Computed values

At the rev-vdW-DF2 level, Ni incorporated on the Au sublattice in Y₂IrAuC [No. 123] (25% Ni-doped) shows a mean density of states in a window of roughly ±0.4 eV centred on EF of 0.412 states/eV per atom.
According to r2SCAN+D3(BJ), Hf₈C₃N₃S₂ [No. 164] has a mean density of states in a window of roughly ±0.4 eV centred on EF of 0.272 states/eV per atom.
At the WC level, ScIrO₄ [No. 14] shows a mean density of states in a window of roughly ±0.4 eV centred on EF of 0.583 states/eV per atom.
According to WC, La3CSb [Pm-3m] has a mean density of states in a window of roughly ±0.4 eV centred on EF of 0.749 states/eV per atom.
At the LDA level, Au incorporated on the Cu sublattice in SrNiCuSi [No. 187] (substituted fraction x = 1/8) shows a mean density of states in a window of roughly ±0.4 eV centred on EF of 0.499 states/eV per atom.
According to r²SCAN, Cu substituting for Mg (site 1 of 5) in Mg15Y [P-6m2] (1 in 45) has a mean density of states in a window of roughly ±0.4 eV centred on EF of 0.440 states/eV per atom.
According to r²SCAN, a neutral Ni-on-Hf antisite in HfRuNiSi₂ [No. 119] (supercell of 25 atoms) has a mean density of states in a window of roughly ±0.4 eV centred on EF of 0.429 states/eV per atom.
At the HSEsol level, Rh incorporated on the Al sublattice in NiAs-type AlP (substituted fraction x = 1/24) shows a mean density of states in a window of roughly ±0.4 eV centred on EF of 0.094 states/eV per atom.
At the PBEsol level, Ta4Nb2V [P21/m] shows a mean density of states in a window of roughly ±0.4 eV centred on EF of 1.384 states/eV per atom and a ΔE_mix vs. R3̄m Ta₄Nb₃ and R3̄m Ta₄V₃ of 15.28 meV per atom.
At the r²SCAN level, Ni incorporated on the Fe sublattice in CoFe [No. 187] (substituted fraction x = 1/18) shows a mean density of states in a window of roughly ±0.4 eV centred on EF of 0.966 states/eV per atom, a spin polarization near EF of -72.93 %, a net μ_spin per cell of 78.55 μ_B and a maximum local spin moment of 2.823 μ_B.
At the r²SCAN level, ZrFe₃B₂ [No. 191] shows a mean density of states in a window of roughly ±0.4 eV centred on EF of 0.631 states/eV per atom, a spin polarization near EF of -46.70 % and a maximum local spin moment of 1.373 μ_B.
According to vdW-DF-C09, Ni incorporated on the Ir sublattice (site 5 of 5) in Ir₅Co₉ [No. 156] (20% Ni-doped) has a mean density of states in a window of roughly ±0.4 eV centred on EF of 1.243 states/eV per atom, a spin polarization near EF of -14.04 %, a net μ_spin per cell of 14.97 μ_B and a maximum local spin moment of 1.639 μ_B.
At the SG4 level, Cd substituting for Ag (site 1 of 2) in TiAg3Zn12 [P4/mmm] (1 in 6) shows a mean density of states in a window of roughly ±0.4 eV centred on EF of 0.318 states/eV per atom.
At the HSE06 level, a neutral Al-on-Rh antisite in MgIrRhAl [No. 216] (supercell of 32 atoms) shows a mean density of states in a window of roughly ±0.4 eV centred on EF of 0.174 states/eV per atom.
At the PBEsol level, Au₃Ag₇Zn [No. 143] (remark: doubtful) shows a mean density of states in a window of roughly ±0.4 eV centred on EF of 0.246 states/eV per atom.
According to r²SCAN, PtCoAl₃ [No. 11] has a mean density of states in a window of roughly ±0.4 eV centred on EF of 0.496 states/eV per atom.